Computed values

Task: estimate the PBEsol on r2SCAN geometries result for N on O's site (in the electrode's outer plane that the polarization points towards; nearest its centre are N at 0.0 Å, W at 1.9 Å and W at 1.9 Å) in a stack of orthorhombic Hf$_{0.5}$Zr$_{0.5}$O$_2$ film between (001)-oriented tungsten electrodes, with 6.0 extra oxygen atoms per square nanometer (remark: atoms' shifts narrowly missed their lab check; one small model of the interface; the stack has a lower, rebuilt form; includes a wider rearrangement of the stack; atoms move off their sites).
Answer: initial-state W 4f BE with the defect minus that without it, for one atom 3.7 Å from the defect center 0.33 eV and initial-state O 1s BE with the defect minus that without it, for one atom 3.8 Å from the defect center 0.12 eV